Calculated properties

Task: estimate the ωB97X-D3(BJ) result for the gas-phase protolysis of nickel acetylacetonate, Ni(acac)2 + HCOOH → Ni(HCOO)(acac) + Hacac (Hacac: acetylacetone (enol), acac: acetylacetonate).
Answer: d(H–O) of the reacting bond in the second reactant 0.97 angstrom and second-reactant Mayer bond order for the H–O bond that undergoes reaction 0.95